Simulation summary

tetragonal BaIr2Sn2 [No. 139], (100) face, 6.7 Å film by PET-OMAD-S (machine-learned potential) => surface energy per unit area 1.07 J m-2
Cd5SSe2Te2 [Cm], Sb substituting for Se (site 1 of 2), 1 in 6 by HSE06 hybrid DFT => calculated widest band gap in the vicinity of the Fermi level 1.180 eV, calculated HOMO-LUMO energy gap ΔE_HL 0.000 eV
trigonal RhCo3Pt2 [No. 164], (10-10) face, 4.6 Å film by r2SCAN meta-GGA => electronic DOS in a window of about ±0.2 eV centered on the Fermi energy 0.981 states/eV per atom, spin polarization near the Fermi level -65.19 %, max. atomic spin moment m_s 2.182 μ_B
MnAu14Ge [Amm2], neutral Au interstitial, 32-atom cell by DFT (PBEsol) => electronic DOS in a window of about ±0.4 eV centered on the Fermi energy 0.355 states/eV per atom, spin polarization near the Fermi level -9.07 %, net magnetic moment of the simulation cell (spin only) 7.726 μ_B, max. atomic spin moment m_s 3.702 μ_B
LiMgPdSn-type TiFeCoSn, (110) face, 6.3 Å film by r2SCAN meta-GGA (remark: doubtful) => workfunction 4.47 eV
rhombohedral CdIn4Sb4S [No. 160], (11-20) face, 9.1 Å film by r2SCAN meta-GGA => ionization energy 4.96 eV
Zr2TiS3Se3, Sc substituting for Zr (Sc_Zr) (next to 3 S and 3 Se) in a sheet, 1 in 6 by DFT (PBEsol) (remark: doubtful) => workfunction 6.06 eV
NiAs-type TiSe [P63/mmc], (11-20) surface, 6.7 Å film by DFT (PBEsol) => workfunction 3.95 eV
Ag2CdSiS4 [I-42m], (100) surface, 5.5 Å film by r2SCAN meta-GGA => surface energy per unit area 0.60 J m-2
monoclinic V3WCo4Ge4 [No. 6] by r2SCAN meta-GGA => volume per atom 12.7 A^3/atom
tetragonal YB2C2 [No. 140], (101) face, 10.6 Å film by r2SCAN meta-GGA => nearest-neighbor distance averaged over all atoms 1.710 Å, slab thickness between the outermost nuclei 9.216 Å, shortest nearest-neighbor distance 1.408 Å
rhombohedral Cs2K2ZnSb2 [No. 166] by PBE0 => calculated widest band gap in the vicinity of the Fermi level 2.147 eV, calculated HOMO-LUMO energy gap ΔE_HL 2.147 eV